{"compound": "clean W(110) surface", "system": "surface W atom (bonded to H and 10 W; level with the adsorbate-free surface's top heavy atom; one of 3 alike) beside reacted SiH2(NEt2)2 (split into C8H21N2Si (on W) and H (on W)), coverage 0.67 per nm²", "method": "RPBE ΔSCF on r²SCAN+rVV10 geometries", "remark": "its lab check passed, but had no case like this; other products may be lower", "W 4f7/2 binding energy (referenced to the Fermi level, calibrated to one measured line) [eV]": 31.21, "W 4f7/2 binding energy shift relative to the substrate peak [eV]": -0.18}